Computed values

When BaTiV₂O₈ (101̄0) (No. 164) (9.5 Å thin film) is calculated with r2SCAN+D3(BJ), the electron affinity is 4.84 eV.
When a neutral Zn vacancy in Hf2CuZn6 (P-3m1) (27-atom cell) is calculated with r2SCAN, the density of states within about 0.4 eV of the Fermi level is 0.604 states/eV per atom.
When a substitutional Ca impurity at the Sr site (3-fold site) in Sr₅As₃ (No. 193) (1 in every 20 substituted) is calculated with HSE06, the density of states within about 0.4 eV of the Fermi level is 0.201 states/eV per atom.
When Fr₂RbSb (No. 194) is calculated with PET-MAD-S 1.6 (machine-learned potential), the elastic constant C44 is 4.48 GPa, the Poisson's ratio (Hill average) is 0.321, the longitudinal speed of sound in a polycrystal is 1.957 km/s, the transverse speed of sound in a polycrystal is 1.005 km/s and the elastic Debye temperature is 89.05 K.